DFT results

crystal  symmetry  functional  onset of direct absorption at 1 per μm [eV]  calculated onset above band gap [eV]  onset of direct absorption at 10 per μm [eV]  direct absorption at 589 nm [per μm]  efficiency of an ideal solar cell 0.5 μm thick by direct absorption [%]
C2H10Cr2N2O7  C2/c, no. 15  r2SCAN+U+rVV10 shifted to the HSE06 gap  4.29  0.05  4.36  0.00  0.0
CaBi2O3(TeO3)  R3, no. 146  r2SCAN shifted to the HSE06 gap + spin-orbit coupling  3.27  0.50  3.33  0.00  2.0
MnAt2  P-3m1  r2SCAN+rVV10 shifted to the HSE06 gap  3.25  0.31  3.60  0.00  2.3
LiAgSO4  I-4, no. 82  r2SCAN shifted to the HSE06 gap  5.58  0.90  8.49  0.00  0.0
C10H18O2  C2, no. 5  r2SCAN+rVV10 shifted to the HSE06 gap  6.02  0.06  6.02  0.00  0.0
AlNS2Cl6  P21/m  r2SCAN+rVV10 shifted to the HSE06 gap  2.84  0.01  2.90  0.00  6.5
Ni3OF5  P2_1, no. 4  r2SCAN+U shifted to the HSE06 gap  3.20  0.42  3.61  0.00  2.8
(C8H14N2)Br2  P-1  r2SCAN+rVV10 shifted to the HSE06 gap  4.75  0.04  5.19  0.00  0.0
Ba2ZnGe2O7  P-42_1m, no. 113  r2SCAN shifted to the HSE06 gap  5.19  0.15  6.05  0.00  0.0
AcAlTeO6  P-31c, no. 163  r2SCAN shifted to the HSE06 gap  5.84  0.54  6.19  0.00  0.0
CsTl3Br4  Cmmm  r2SCAN+rVV10 shifted to the HSE06 gap  3.38  0.08  4.10  0.00  1.7
KAcSiS4  P2_1/m, no. 11  r2SCAN+rVV10 shifted to the HSE06 gap  4.22  0.37  4.92  0.00  0.1
TlIrP2S7  C2  r2SCAN shifted to the HSE06 gap  2.87  0.27  3.31  0.00  5.6
Na2CuPS4  I-4, no. 82  r2SCAN shifted to the HSE06 gap  3.46  0.08  3.60  0.00  1.4
Li2SrGeO4  P3_121, no. 152  r2SCAN shifted to the HSE06 gap  5.81  0.03  6.37  0.00  0.0
Aurivillius-phase Bi2W2O9  Pbcn, no. 60  r2SCAN shifted to the HSE06 gap  3.84  0.25  4.26  0.00  0.4